A Te atom occupying a Sb lattice site (Te_Sb) in In6P2As3Sb (No. 115) (1 in every 4 substituted) was studied in r²SCAN, where its substitution energy equals 0.10 eV.
CuPd7Ag10 (No. 1) (large pair separation) was studied in r²SCAN, where its shortest distance between the two Cu atoms equals 4.861 Å.
BaTeSe (Imm2) was studied in MS-B86bl, where its calculated band gap equals 0.00 eV.
The (100) surface of GdOCl (P4/nmm) (5.8 Å film) was studied in r²SCAN, where its ionization potential equals 5.76 eV.
Within r²SCAN, a vanadium atom occupying a Ga lattice site in rhombohedral perovskite LaGaO3 (1 in every 8 substituted) is found to have a substitution energy of -1.25 eV.
Within PBEsol, a (101)-oriented surface of MoCo3Al2 (No. 123) (13.1-Å-thick slab) is found to have a density of states within about 0.2 eV of the Fermi level of 0.679 states/eV per atom.
Within HSE06, CaGeN (No. 129) is found to have a density of states within about 0.4 eV of the Fermi level of 0.139 states/eV per atom.
CoPtCu (P4mm) was studied in r²SCAN, where its net moment equals 0.70 μB per atom.
A Co atom occupying a Fe lattice site (Co_Fe) (next to 1 Al and 13 Fe) in Fe8Al (No. 139) (1 in every 24 substituted) was studied in HSE06 (remark: doubtful: it includes the strain energy of another functional's geometry), where its substitution energy equals -0.60 eV.
Within SCAN+rVV10, Cs2Rb2K4PdPt3Te8 (No. 1) (remark: doubtful: it includes the strain energy of another functional's geometry) is found to have an energy of mixing from CsRbK2Pt2Te4 and CsRbK2Pd2Te4 in the C2 structure of 1.073 meV/atom.
Within HSE06, La3YO6 (No. 187) is found to have a calculated widest gap near the Fermi level of 2.833 eV and a calculated gap between filled and empty levels of 2.833 eV.
Within r²SCAN, the neutral Ru vacancy (V_Ru) in ScRuFe2C (No. 123) (supercell of 30 atoms) is found to have a mean outward shift of the defect site's first shell of neighbours of -0.176 Å and a largest shift of a host atom of 0.283 Å.
Within PBEsol, a (100)-oriented surface of K2CaBr4 (No. 12) (18.3-Å-thick slab) is found to have a calculated band gap of 4.20 eV.
Within r²SCAN, a (010)-oriented surface of GeO2 (No. 9) (4.5-Å-thick slab) is found to have a surface energy of 0.49 J/m².
Within SevenNet-0+D3(BJ) (machine-learned potential), a 2D slab of ordered GaSe0.5S0.5 (No. 160) (2 ML) is found to have a cleavage energy of 0.30 J/m².
Within HISS, a neutral Ti vacancy (next to 3 C) in Ti3CAsN (P-3m1) (48-atom cell) is found to have a density of states within about 0.4 eV of the Fermi level of 0.251 states/eV per atom.